## HfZrO₄ (space group Pc), complex of hydrogen at an interstitial site and the oxygen vacancy (Hᵢ–V_O), at an O site coordinated by 1 Hf and 2 Zr (mean distance 2.11 Å), magnetic moment 0 μB in charge state -1 and 1 μB in charge state -2, metastable configuration in charge state -1
r2SCAN + one-dimensional multiphonon theory with HSE06 coupling results
remark: such values missed their lab check badly, and real capture can be far faster
direct multiphonon capture cross-section at 300 K (electron capture at charge -1): 3.6e-18 cm²

## 4H-SiC (space group P63mc), P on C's site next to a vacancy of C, on the hexagonal site of C and the hexagonal site of C, net spin 1 μB at charge 0 and 0 μB at charge -1
r2SCAN + one-dimensional multiphonon theory with HSE06 coupling results
remark: one charge is never the lowest (negative U); the carrier changes its orbital on the way; from an extrapolated curve; other routes probably dominate; such values missed their lab check badly, and real capture can be far faster
direct multiphonon capture cross-section at 300 K (hole capture at charge -1): 2.5e-19 cm²

## β-Si₃N₄, technetium incorporated on the silicon sublattice (Tc_Si), spin magnetic moments of 1 and 0 μB in charge states -2 and -3, respectively, metastable in charge state -3
r2SCAN + one-dimensional multiphonon theory with HSE06 coupling results
remark: one charge is never the lowest (negative U); a lower electronic state was found; one charge would lose its carrier to a band; the repulsion is overstated; such values missed their lab check badly, and real capture can be far faster
direct multiphonon capture cross-section at 300 K (electron capture at charge -2): 6.9e-23 cm²

## hexagonal La₂O₃, tin incorporated on the lanthanum sublattice (Sn_La), spin magnetic moments of 0 and 1 μB in charge states +1 and 0, respectively, metastable in charge state 0
HSE06 + one-dimensional multiphonon theory results
remark: one charge is never the lowest (negative U); the carrier changes its orbital on the way; one vibration describes it poorly; the host also self-traps holes; other routes probably dominate; such values missed their lab check badly, and real capture can be far faster
direct multiphonon capture cross-section at 300 K (hole capture at charge 0): 7.7e-24 cm²
direct multiphonon capture cross-section at 450 K (hole capture at charge 0): 7.6e-23 cm²
direct multiphonon capture coefficient at 300 K (hole capture at charge 0): 6e-17 cm³/s
activation energy of the capture cross-section near 300 K (hole capture at charge 0): 0.13 eV